Calculated properties

Zr3Pt (space group Pm-3n) by SCAN+rVV10 (remark: doubtful: the average over energy may be far from the value at the Fermi level itself, and can even change the other way) => mean density of states in a window of roughly ±0.2 eV centred on E_F 1.072 states/eV per atom
tetragonal RuPdSrGe2 (space group I-4m2) by DFT-PBEsol => bulk modulus B 95 GPa